Calculated properties

bare Mo(110), reaction MoO2Br2 → MoOBr2* + O* at a full inhibitor layer of acetylacetone (enol) (bound by Hacac → C5H7O2* + ½ H2; 3.3 per nm²), 1.54 nm² cell, gas at 10 Pa / transition-state theory on rev-vdW-DF2//r2SCAN+rVV10 (remark: not checked against measurements; from a constrained structure, not a true saddle; its electronic state is in doubt; the top may be a constrained point on the way into the layer; with estimated vibrations) / log10 of the rate constant of the reverse reaction in s⁻¹ at 400 °C 5.4